Simulation summary

Calculations on a surface F atom (bonded to Hf, and to Ti of the adsorbate; level with the adsorbate-free surface's top heavy atom; one of 2 alike) beside intact adsorbed TiCl4 on monoclinic HfO2(-111) fluorinated to 18.3 F atoms/nm² (coverage = 0.76/nm2) with PBEsol ΔSCF on r2SCAN+rVV10 geometries (remark: its lab check passed, but had no case like this; the surface is metastable, as it has a lower form; partly dissociated, with a bond stretched by over 18%; a bond of the surface opens) yield an E_B(F 1s) (adsorbate-free surface E_vac = 0, calibrated to one experimental line) of 691.87 eV.
With PBEsol ΔSCF on r2SCAN+rVV10 geometries, we obtain for an F atom (bonded to W; F-W 1.80 Å; one of 3 alike) of intact adsorbed WF6 on AlN(0001), with three F for every four top Al atoms (coverage 1.00 per nm²) (remark: its lab check passed, but had no case like this; the slab has an unscreened polarization field; the slab's own field lowers the top's lines by roughly 0.55 eV against the substrate's; a bond of the surface opens; less sure, as electrons probably drifted into a level that the hole pulls down) an E_B(F 1s) (adsorbate-free surface E_vac = 0, calibrated to one experimental line) of 693.21 eV.
With PBEsol ΔSCF on r2SCAN+rVV10 geometries, we obtain for an F atom (bonded to C, and to Ta of the surface) of intact adsorbed hexafluorobutadiene on uncovered, distorted (100) face of TaN in its cubic phase (coverage = 0.65/nm2) (remark: its lab check passed, but had no case like this; the thin slab distorts; the surface is metastable, as it has a lower form; the slab is probably too thin, so it may be 0.4 eV off; at best metastable, as a reacted form is lower) a F 1s core-level binding energy (CLBE, Fermi-level reference, aligned to one measured peak) of 686.45 eV.
Calculations on an added F atom (bonded to 2 Ti at 2.16 to 2.23 Å and 2 Hf at 2.35 to 2.37 Å; 1.4 Å outside the electrode's outer plane that the polarization points away from) at F on O's site (1.4 Å outside the electrode's outer plane that the polarization points away from) in a stack of orthorhombic Hf0.5Zr0.5O2 between TiN(111) electrodes with LAK ΔSCF on r2SCAN geometries (remark: atoms' shifts narrowly missed their lab check; one small model of the interface; atoms move off their sites; the stack's own moments are left out; the oxide's binding energies are probably too high) yield a F 1s XPS peak position in binding energy (E_F = 0, calibrated to one measured peak) of 686.37 eV.
With PBEsol ΔSCF on r2SCAN+rVV10 geometries, we obtain for an F atom (bonded to C; one of 2 alike) of intact adsorbed CHF3 on clean (-111)-oriented monoclinic ZrO2 surface (coverage = 0.75/nm2) (remark: its lab check passed, but had no case like this) an E_B(F 1s) (adsorbate-free surface E_vac = 0, calibrated to one experimental line) of 694.02 eV.
With r2SCAN ΔSCF on r2SCAN+rVV10 geometries, we obtain for an F atom (bonded to Ta; F-Ta 1.85 Å) of intact adsorbed TaF5 on OH- and H-passivated Si(100)-2×1 (one of each per dimer, OH lining one side of the row and H the other) (coverage = 0.85/nm2) (remark: its lab check passed, but had no case like this; the surface is metastable, as it has a lower form; less sure, as electrons probably drifted into a level that the hole pulls down) an E_B(F 1s) (adsorbate-free surface E_vac = 0, calibrated to one experimental line) of 690.83 eV.
With PBEsol ΔSCF on r2SCAN+rVV10 geometries, we obtain for an F atom (bonded to 3 Zn of the surface) of reacted MoF6 (split into F5MoO (with O from the slab, on Zn) and F (on Zn)) on clean wz-ZnO(10-10) surface (coverage = 0.75/nm2) (remark: its lab check passed, but had no case like this; other products may be lower) an E_B(F 1s) (adsorbate-free surface E_vac = 0, calibrated to one experimental line) of 690.23 eV.
Calculations on an added F atom (bonded to 2 Ga at 2.06 to 2.16 Å with an angle of 121°; 1.3 Å into the GaN from the interface at the Ga face (0001) of GaN) at an N vacancy with added F (charge +2; 1.3 Å into the GaN from the interface at the Ga face (0001) of GaN) in a stack of GaN(0001)–Al2O3 interface structure with r2SCAN ΔSCF on HSE06 geometries (remark: atoms' shifts narrowly missed their lab check; one small model of the interface; the glass has partly ordered) yield a F 1s BE referenced to the GaN VBM (calibrated to a single experimental peak) of 685.81 eV.